DFT results

[PBEsol] D019 Co₃Mo [P6₃/mmc]: density of electronic states g(E) within roughly 0.4 eV on either side of the Fermi level = 0.908 states/eV per atom, spin polarization near EF = -1.33 %, largest local spin magnetic moment μ_spin = 0.315 μB
[LDA] (101)-oriented tetragonal Ni₅Pt surface [P4/mmm], 12.5 Å film: electron work function = 4.72 eV